{"compound": "hydroxylated α-cristobalite SiO2(101) (4.9 OH/nm², single silanols)", "system": "etch step (*O)3TiF + HF(g) → (*O)2TiF2···*OH (HF adding across the Ti-O back bond; Ti in place of the reacting Si atom), 1.63 nm² surface cell", "method": "r2SCAN+rVV10", "length of the newly formed Ti–F bond in the product [angstrom]": 1.82, "length of the newly formed O–H bond in the product [angstrom]": 0.97}
{"compound": "TiN(111), with a full layer of O in the places of the next N, and H on one O in three", "system": "etch step *Ti + *OH + HF(g) → *Ti-F + H2O(g) (HF turning OH into H2O), 0.93 nm² surface cell", "method": "r2SCAN+rVV10", "length of the newly formed Ti-F bond in the product [angstrom]": 2.13}
{"compound": "β-Si3N4(0001) passivated by 6.0 NH2 and 6.0 NH per nm²", "system": "etch step (*N)2TiF2 + HF(g) + H2O(g) → (*N)TiF3 + *NH + H2O(g) (HF breaking the Ti-N back bond, with H2O as the proton's relay; once the site has reacted with 1 HF; Ti in place of the reacting Si atom; the site also has a dative bond to *NH2), 1.50 nm² surface cell", "method": "r2SCAN+rVV10", "length of the newly formed Ti-F bond in the product [angstrom]": 1.91, "length of the newly formed N-H bond in the product [angstrom]": 1.02}